Simulation summary

DFT-r2SCAN predicts that V(Al)-mediated Zn(Al) diffusion in zinc-blende aluminium arsenide (path: the lowest for long-range travel, charge -4) (remark: the pair may not be bound; a rival form or path lies close; not checked against measurements) has a migration volume ΔVm = ∂Em/∂P of -1.0 Å^3, a strain derivative of the migration barrier for biaxial strain in the (001) plane (tensile positive), minimum over orientations of -40 meV/%, a strain derivative of the migration barrier for biaxial strain in the (001) plane (tensile positive), maximum over orientations of 93 meV/%, a minimum strain derivative of the migration barrier over orientations, uniaxial stress along [110] (tensile strain positive) of -24 meV/% and a maximum strain derivative of the migration barrier over orientations, uniaxial stress along [110] (tensile strain positive) of 57 meV/%.

DFT-r2SCAN gives an O atom (bonded to 1 In, 1 Ga and 1 Zn; 2.66 Å from the defect) at interstitial H (charge -1; as H on metal; nearest metals Zn at 1.6 Å, Zn at 1.7 Å, Zn at 2.8 Å, Zn at 2.8 Å and Ga at 3.0 Å) in a-In–Ga–Zn–O with cation ratio In:Ga:Zn = 2:1:3 (remark: not checked against measurements; a learned potential made the glass; usually not the lowest form at this charge; without the cell's charged background, about 0.2 eV higher per unit of positive charge; with the core hole its sign may differ) an initial-state O 1s core-level binding energy shift relative to the O average in the defect-free film of -0.38 eV and an O 1s binding energy shift in the initial-state approximation, relative to the same atom without the defect of -0.05 eV.

RPBE//rev-vdW-DF2 predicts that the reaction Ru(CH2CHCHCH2)(PhEt)* → Ru(CH2CHCHCH2)* + PhEt* on Ru(10-15) precovered with 5.9 O per nm² (1.69 nm² cell, PhEt: ethylbenzene) (remark: the layer rearranges into a higher form than its reference, and a lower one may exist; the search may have missed a lower arrangement of the layer; a lower path, on which other bonds change too, may exist; only an estimate, as no saddle converged) has a forward activation barrier from the adsorbed reactant of 0.76 eV and an ETS − E(gas-phase reactant) of 0.72 eV.

DFT-r2SCAN predicts that the H interstitial next to a substitutional Ca impurity at the Al site in wurtzite aluminium nitride (charge +1, C1 symmetry, local vibrational mode: the 3rd highest of 3, a bend or wag of H across its bond to N) has a kinetic energy distribution (KED) fraction for the H atom in the defect of 0.85, a squared amplitude of the normalised mass-weighted eigenvector on one N atom at a distance of 1.02 Å from the defect H of 0.03 and an angle of the mode eigenvector to the crystallographic c axis at the defect's hydrogen atom of 90 deg.

r2SCAN+rVV10 gives the reaction C2H4(g) → C2H4* (addition to dangling bonds; one C atom bonds to each site) at the two atoms of one dimer (bare C and bare C) on otherwise H-covered C(001)-2×1 (diamond) (1.01 nm² slab cell) a C-C distance at the transition state (a bond that the reaction forms, shorter of two) of 2.22 Å, a C-C distance at the transition state (a bond that the reaction forms, longer of two) of 2.33 Å and a minimum possible magnitude of the imaginary frequency at the saddle point of 821 1/cm.

ωB97M-V/SMD//B3LYP-D4 predicts that the aqueous cleavage of the In-O bond of InCl2(H2O)-OIn(OH)2(H2O) (a cluster model of In2O3) by H2O2 (keeping its O-O bond) (3 further explicit waters, etchant at 1 mol/L, an alternative to the lowest path found, a path on which the metal first binds the new group) (remark: this method missed its lab check; the metal has fewer neighbors than in many solids, so may react far more easily than its film; the metal may hold too few waters; ωB97M-V's barriers on metals are below measured ones; forms with a further bridge, which can be much lower, were left out) has an overall free-energy barrier ΔG‡ (25 °C, largest climb from the reactants or any earlier minimum) of 41.0 kJ mol⁻¹.

RPBE ΔSCF on r2SCAN+rVV10 geometries predicts that an N atom (in NH2; bonded to 2 H, and to 3 Ta of the surface) of the adsorbed product of the step NH3 → NH2* + H* (NH3 dissociates at a bond to H) on adsorbate-free Ta (110) facet (adsorption density 0.81 nm⁻²) (remark: the product may have lower forms) has an EB(N 1s) (EF = 0, calibrated to one experimental line) of 398.57 eV.

DFT-r2SCAN predicts that a Zn atom (neighbours O at 1.95, 1.95, 2.01 and 2.08 Å; nearest metal Zn at 3.18 Å; 2.48 Å from the defect) at interstitial H (charge +1; as a hydroxyl; nearest metals Zn at 2.5 Å, Zn at 2.5 Å, Ga at 2.5 Å, In at 2.7 Å and In at 3.2 Å) in a-In–Ga–Zn–O with cation ratio In:Ga:Zn = 2:1:2 (remark: such values missed their lab check; a learned potential made the glass) has a ⁶⁷Zn NQCC (C_Q) of -22.2 MHz and a quadrupolar asymmetry of 0.42.

r2SCAN on r2SCAN+rVV10 geometries gives an N atom (in H7NSi3; bonded to 3 Si) of reacted trisilylamine (split into H8NSi3 (on Hf and O) and H (on Hf)) on bare monoclinic HfO2(001) (coverage 0.95 per nm²) (remark: the surface is metastable, as it has a lower form; other products may be lower) a net Bader charge of the nitrogen atom in the ground state of -2.29 e, an atoms-in-molecules (AIM) charge on N with the core vacancy present and its charge counted of -1.73 e and a screening electrons gained by the adsorbate with the core hole (Bader count, which overstates charge transfer) of 0.22.

rev-vdW-DF2//r2SCAN+rVV10 predicts that the etch step (*N)2(*NH)SiCl + H2O(g) → (*N)2(*NH)Si(OH) + HCl(g) (H2O replacing Cl) on (0001) surface of β-Si₃N₄ terminated by NH₂ (6.0 nm⁻²) and NH (6.0 nm⁻²) (periodic slab with a lateral area of 1.50 nm²) (remark: not checked against measurements; a better way to the gas may need less) has a desorption energy E_des of the volatile product of 0.24 eV.

RPBE//rev-vdW-DF2 predicts that the reaction Rh(MeCp)(chd)* → Rh(chd)* + (MeCp)* on Rh(111) precovered with 7.6 O per nm² (1.57 nm² cell, chd: 1,3-cyclohexadiene) (remark: the layer has a lower arrangement that the search missed; the search may have missed a lower arrangement of the layer; the clean surface's value is doubtful; it binds differently on the clean surface) has a change in apparent activation energy relative to the clean surface, both measured from the gas phase of 0.96 eV.

HISS gives substitutional N on an O site with added H near the amorphous Al₂O₃/amorphous InGaZnO₄ interface (0.2 Å from interface 1 on the amorphous InGaZnO₄ side) (remark: one site in one model; a metastable level in HSE06; the passivant doesn't stay bonded at the defect; the same calculation in HSE06 missed its lab check) an ε(+1/0) − E_VBM, a-InGaZnO₄ of 1.69 eV.